Simulation summary

MgHg2O3 in P1 was studied in LDA (remark: doubtful: it includes the strain energy of another functional's geometry), where its mixing energy relative to HgO and MgO in the P3221 structure equals 101.6 meV/atom.